Calculated properties

At the rev-vdW-DF2 level, CdTeMoO₆ (P-42₁m, No. 113) (-1.5% biaxial strain parallel to (001)) shows a unit-cell parameter a of 5.221 angstrom, a length of lattice vector c of 9.158 angstrom, a ρ of 5.746 g/cm3, a mean nearest-neighbour (NN) spacing of 1.878 angstrom, a d_min(Mo–first shell) of 1.731 angstrom and a d_max from Mo to its first coordination shell of 1.860 angstrom. In experiments on unstrained CdTeMoO6 (tetragonal, P-421m), a = 5.284 Å and the density is 5.682 g/cm³ (X-ray density from lattice parameters).
At the DFT-r2SCAN level, CdGa4As4S (R3m) shows an enthalpy of formation of -0.52 eV per atom.
According to DFT-PBEsol, ordered Al₀.₇₅In₀.₂₅ (I4/mmm, No. 139) (+2% equibiaxial strain in (001), other strain components zero) has an average DOS within approximately ±0.2 eV of the Fermi level of 0.456 states/eV per atom, a ⟨vF⟩ of 13.60 10⁵ m/s, a ΔE vs. the undeformed cell of 6.119 meV/atom and an average in-plane normal stress (+ tensile, − compressive) of 2.450 GPa.
According to DFT-PBEsol, NbVMoO8 (Cm) (+2% uniaxial strain along [001]) has a hole conductivity effective mass (directional harmonic mean) of 2.147 m_0, a ΔE vs. the undeformed cell of 1.372 meV/atom and a σ_uniaxial (tensile > 0) of 2.008 GPa.
According to DFT (LDA), AgGaO₂ (P4/mmm, No. 123) has a ⟨vF⟩ of 2.018 10⁵ m/s.
According to rSCAN, Sc₃LaB (Pm-3m, No. 221) has an enthalpy of formation of -0.05 eV per atom.
At the PET-OMat-S (machine-learned potential) level, In₆AlAs₄Sb₃ (R3m, No. 160) shows a frequency of the lowest Γ-point optical mode (negative values denote imaginary frequencies) of 21.38 cm⁻¹.
At the AM05+U level, spinel MnIn₂O₄ (+1.5% equibiaxial strain in (001), other strain components zero) shows a maximum atom-resolved spin moment of 4.603 Bohr magnetons.
According to WC, RhFe (Cmmm, No. 65) has a net magnetic moment μ of 1.59 Bohr magnetons per atom. As measured, RhFe (CsCl-type, Pm-3m) has a saturation moment per atom of 1.85 μB (polycrystal, 52.0 at.% Rh; high-temperature ferromagnetic phase, extrapolated to 0 K, magnetization).
At the DFT-PBEsol level, Mo₃Co (Pm-3n, No. 223) shows an atomic volume of 14.1 Å^3/atom.
At the Stillinger-Weber (force field) level, ordered Cd₀.₅Zn₀.₅S (R3m, No. 160) (-2.4% [0001] uniaxial strain) shows a ΔE vs. the undeformed cell of 4.754 meV/atom and a σ_uniaxial (tensile > 0) of -2.911 GPa.
According to rev-vdW-DF2, an ultrathin sheet of BiSbSe₃ (isotropic in-plane strain of +4%) has a frequency of the lowest Γ-point optical mode (negative values denote imaginary frequencies) of 42.28 cm⁻¹.